First-principles data

Compound & Symmetry & Case & Functional & Result \\
\hline
monoclinic MnIrO$_{4}$ & P2/m & biaxially strained by +2% in the (100) plane & rVV10 & density of states within about 0.2 eV of the Fermi level 0.472 states/eV per atom; spin polarisation near the Fermi level 46.52 %; largest spin moment on one atom 2.680 μB; energy relative to the unstrained cell 8.741 meV/atom; mean in-plane stress, positive in tension 6.050 GPa \\
monoclinic HfZr$_{2}$S$_{3}$Te$_{3}$ & Cm & biaxially strained by +2.4% in the (001) plane & rev-vdW-DF2 & density of states within about 0.2 eV of the Fermi level 0.178 states/eV per atom; energy relative to the unstrained cell 9.085 meV/atom; mean in-plane stress, positive in tension 2.307 GPa \\
tetragonal Ta$_{5}$Nb$_{3}$ & P4/mmm & biaxially strained by +1.5% in the (001) plane & WC & density of states within about 0.2 eV of the Fermi level 1.511 states/eV per atom \\
tetragonal ZnGa$_{3}$ & P4/mmm & uniaxial strain ε = +1% along [110] & GGA-PBEsol & density of states within about 0.2 eV of the Fermi level 0.397 states/eV per atom; mean Fermi velocity 11.90 10⁵ m/s; uniaxial stress, positive in tension 0.883 GPa \\
orthorhombic Ir$_{2}$NiCuAl$_{6}$ & Amm2 & - & LDA & density of states within about 0.2 eV of the Fermi level 0.341 states/eV per atom \\
tetragonal PdIn$_{5}$ & P4/mmm & uniaxial strain ε = +1.5% along [110] & GGA-PBEsol & density of states within about 0.2 eV of the Fermi level 0.378 states/eV per atom; energy relative to the unstrained cell 0.804 meV/atom; uniaxial stress, positive in tension 0.683 GPa \\
tetragonal In$_{4}$BiTe$_{3}$ & I4/mmm & - & r²SCAN+SOC & density of states within about 0.2 eV of the Fermi level 0.371 states/eV per atom \\
V3Ge & Pm-3n & on the lattice of V3Sn & rSCAN & density of states within about 0.2 eV of the Fermi level 1.508 states/eV per atom \\
Pt4Cu3Al & I4/mmm & +1% biaxial strain in the (001) plane & GGA-PBEsol & density of states within about 0.2 eV of the Fermi level 0.373 states/eV per atom; energy relative to the unstrained cell 0.808 meV/atom; mean in-plane stress, positive in tension 0.871 GPa \\
trigonal Co$_{2}$Ga$_{2}$Ge & P$\bar{3}$m1 & biaxially strained by -2% in the (0001) plane & N12 & density of states within about 0.2 eV of the Fermi level 0.587 states/eV per atom; energy relative to the unstrained cell 10.51 meV/atom; mean in-plane stress, positive in tension -6.269 GPa \\
hexagonal Mn$_{6}$Ge$_{2}$P & P$\bar{6}$2m & spin-unpolarized & LDA & density of states within about 0.2 eV of the Fermi level 1.404 states/eV per atom \\
CsCl-type RhIn & Pm$\bar{3}$m & biaxially strained by +0.5% in the (110) plane & GGA-PBEsol & density of states within about 0.2 eV of the Fermi level 0.608 states/eV per atom; mean Fermi velocity 3.800 10⁵ m/s; energy relative to the unstrained cell 0.500 meV/atom; mean in-plane stress, positive in tension 1.128 GPa \\